First-principles data

formula, system, functional, remark, thermodynamic energy threshold E_thr at 0 K [eV]
dissociative ionization of gaseous Ru(CO)3(PH3) to Ru(CO)2(PH3)⁺ + CO + 2e⁻ by electron impact, -, ωB97M-V//ωB97X-D3(BJ), not checked against measurements; far from the other functionals, 8.24
gas-phase ion-pair formation e⁻ + MoCl2(NMe2) → MoCl2⁻ + NMe2⁺ + e⁻, -, CCSD(T)//ωB97X-D3(BJ), "not checked against measurements; a ground state's spin is unsure; the ion is taken intact, though it has a lower isomer", 10.01
Rh(OH)⁺ formation from gas-phase RhF(OH) (e⁻ + RhF(OH) → Rh(OH)⁺ + F + 2e⁻), -, PBE0-D3(BJ)//ωB97X-D3(BJ), not checked against measurements; a ground state's spin is unsure, 12.63
the gas-phase dissociative ionization e⁻ + Rh(acac) → Rh⁺ + acac + 2 e⁻, acac: acetylacetonato, ωB97M-V//ωB97X-D3(BJ), not checked against measurements; a ground state's spin is unsure; spin-contaminated; an atom's spin-orbit lowering may be too small, 10.57
the gas-phase dissociative ionization e⁻ + CFBr2 → CBr2 + F⁺ + 2 e⁻, -, B2GP-PLYP-D3(BJ)//ωB97X-D3(BJ), not checked against measurements, 21.60
TeF2⁺ formation from gas-phase TeOF2 (e⁻ + TeOF2 → TeF2⁺ + O + 2e⁻), -, B2GP-PLYP-D3(BJ)//ωB97X-D3(BJ), not checked against measurements, 13.53
the gas-phase ion-pair formation e⁻ + HN3 → N2⁺ + NH⁻ + e⁻, parent molecule: hydrazoic acid, B2GP-PLYP-D3(BJ)//ωB97X-D3(BJ), not checked against measurements, 16.01
"dissociative electron ionisation of an isolated BN molecule (products: N, B⁺, 2 e⁻)", parent molecule: boron mononitride, B2GP-PLYP-D3(BJ)//ωB97X-D3(BJ), not checked against measurements, 12.94
the gas-phase dissociative electron attachment e⁻ + SiMe3(NHSiMe3) → SiMe2(NHSiMe3) + CH3⁻, -, CCSD(T)//ωB97X-D3(BJ), not checked against measurements, 3.88
gas-phase dissociative electron attachment e⁻ + Ta(NEt2) → Ta + NEt2⁻, -, PBE0-D3(BJ)//ωB97X-D3(BJ), not checked against measurements; an atom's spin-orbit lowering may be too small, 2.95
reaction SiCl(NH2)2(g) + e⁻ → SiCl(NH2)(g) + NH2⁻(g), -, PBE0-D3(BJ)//ωB97X-D3(BJ), not checked against measurements, 2.05
gas-phase dissociative electron attachment e⁻ + NiCl2(cod) → NiCl(cod)⁻ (rearranged) + Cl, "cod: 1,5-cyclooctadiene", B2GP-PLYP-D3(BJ)//ωB97X-D3(BJ), not checked against measurements; the double hybrid and the other functionals disagree, 0.76
gas-phase DEA channel GeH(OH) + e⁻ → GeH⁻ + OH, -, B2GP-PLYP-D3(BJ)//ωB97X-D3(BJ), not checked against measurements, 3.20
gas-phase dissociative ionization e⁻ + Au(CNMe) → Au⁺ + CNMe + 2 e⁻, CNMe: methyl isocyanide, r²SCAN-D4//ωB97X-D3(BJ), not checked against measurements, 10.95
gas-phase dissociative electron attachment e⁻ + n-C3F7 → C2F4⁻ + CF3, parent molecule: heptafluoropropyl radical, B2GP-PLYP-D3(BJ)//ωB97X-D3(BJ), not checked against measurements, 1.79
gas-phase DEA channel TeCl(NH2) + e⁻ → TeCl⁻ + NH2, -, B2GP-PLYP-D3(BJ)//ωB97X-D3(BJ), not checked against measurements, 0.05
dissociative electron attachment to gas-phase NbOCl3 yielding Cl⁻ and NbOCl2, -, B2GP-PLYP-D3(BJ)//ωB97X-D3(BJ), not checked against measurements, 1.04
gas-phase dissociative electron attachment e⁻ + Te(tBu)2 → Te(tBu) + tBu⁻, -, PBE0-D3(BJ)//ωB97X-D3(BJ), not checked against measurements, 2.06
gas-phase dissociative electron attachment e⁻ + Mo(NtBu)(NH2) → Mo(NtBu) + NH2⁻, -, ωB97M-V//ωB97X-D3(BJ), not checked against measurements; a ground state's spin is unsure, 3.30
reaction Si2H5Cl(g) + e⁻ → Si2H5⁻(g) + Cl(g), parent molecule: chlorodisilane, PBE0-D3(BJ)//ωB97X-D3(BJ), not checked against measurements, 2.68
gas-phase dissociative ionization e⁻ + Nb(O)Me2 → Nb(O)Me + CH3⁺ + 2 e⁻, -, r²SCAN-D4//ωB97X-D3(BJ), not checked against measurements, 13.00
the gas-phase dissociative electron attachment e⁻ + Al(OiPr)3 → Al(OiPr)2 + OiPr⁻, -, ωB97M-V//ωB97X-D3(BJ), not checked against measurements, 3.36
the gas-phase ion-pair formation e⁻ + FeOF2 → FeOF⁺ + F⁻ + e⁻, -, ωB97M-V//ωB97X-D3(BJ), not checked against measurements; a ground state's spin is unsure, 10.91
dissociative electron attachment to gas-phase SnF2Br yielding F⁻ and SnFBr, -, r²SCAN-D4//ωB97X-D3(BJ), not checked against measurements, -0.28